DFT-HSE06 gives Ba5Ca2Nb3O15 in I4/m a calculated E_gap of 0.0 eV.
DFT-r2SCAN predicts that Ba4RhO6 in I4/mmm has a calculated E_gap of 0.0 eV.
DFT-HSE06 predicts that In3ZrSe6 in P21/m has a calculated E_gap of 0.0 eV.
DFT-HSE06 predicts that Cu2ZrTeSe2 in C2/m has a calculated E_gap of 0.7 eV.
DFT-r2SCAN predicts that Sr3Si2B6O16 in P-1 has a calculated E_gap of 6.5 eV.
DFT-r2SCAN gives Nb2Mn3Ni in P63/mmc a calculated E_gap of 0.0 eV.
DFT-HSE06 gives ZrTi3Se6 in R-3 a calculated E_gap of 0.3 eV.
DFT-HSE06 predicts that KAs2F7 in P21/c has a calculated E_gap of 6.4 eV.
DFT-r2SCAN gives CdInF5 in C2/c a calculated E_gap of 4.1 eV.
DFT-HSE06 predicts that Na3YCr2S6 in C2/m has a calculated E_gap of 2.6 eV.
DFT-HSE06 predicts that Rb2Sc2TiS6 in C2/m has a calculated E_gap of 2.0 eV.
DFT-r2SCAN gives La2MnGe3 in Fmmm a calculated E_gap of 0.0 eV.
DFT-HSE06 gives SiBr2Cl2 (dibromodichlorosilane) in C2/c a calculated E_gap of 5.8 eV.
DFT-HSE06 gives LiY2IrO6 in P21/c a calculated E_gap of 1.5 eV.
r2SCAN+rVV10 predicts that La4BiAs3 in Pmmm has a calculated E_gap of 0.0 eV.
DFT-HSE06 gives Mn6O5F7 in C2 a calculated E_gap of 0.4 eV.
DFT-HSE06 gives Na2LaAcTe4 in P2/m a calculated E_gap of 2.1 eV.
DFT-HSE06 predicts that KPbPdF6 in Imma has a calculated E_gap of 3.1 eV.
DFT-HSE06 gives Rb2GdYTe4 in P-3m1 a calculated E_gap of 2.0 eV.
DFT-HSE06 gives Li2TlNbS4 in I-42m a calculated E_gap of 2.4 eV.
DFT-HSE06 gives Cs3AgCu2Cl8 in C2/m a calculated E_gap of 1.0 eV.
DFT-HSE06 gives Sr2PbS3 in Immm a calculated E_gap of 2.9 eV.
DFT-r2SCAN predicts that SrPd2Al in P63/mmc has a calculated E_gap of 0.0 eV.
r2SCAN+rVV10 predicts that Sr2ZnBiSb in Cmc21 has a calculated E_gap of 0.6 eV.